{"formula": "body-centered cubic vanadium", "case": "substitutional Ti (Ti_V), 1 of 32 replaced", "xc": "GGA-PBEsol", "substitution energy E_sub [eV]": 0.29}